Computed values

According to r²SCAN+rVV10 with HSE06 band edges, AlP(110) (F-43m) contacted by Mo<sub>2</sub>N(001) (I4<sub>1</sub>/amd) (remark: this method failed a lab check: a barrier's change between two metals on one substrate) has a Schottky barrier height for electrons of 0.760 eV and a Schottky barrier height for holes of 1.50 eV.
According to r²SCAN+rVV10 with HSE06 band edges, a Tl(0001) coating on Sr-terminated orthorhombic perovskite-structured SrHfO<sub>3</sub>(010) has a Schottky barrier height for electrons of 2.73 eV.